1. Al$_2$SiSe (I$\bar{4}$2d): DFT (PBEsol) atomic volume 23 Å³ per atom
2. Pt8NiPd (P4/m), +0.8% biaxial strain in the (001) plane: r2SCAN meta-GGA atomic volume 15 Å³ per atom
3. Sc2Rh4Cu2B (I4/mmm): SevenNet-0 (machine-learned potential) atomic volume 14 Å³ per atom
4. Cs$_2$Li$_4$Br$_3$Cl$_3$ (I222): DFT (PBEsol) atomic volume 27 Å³ per atom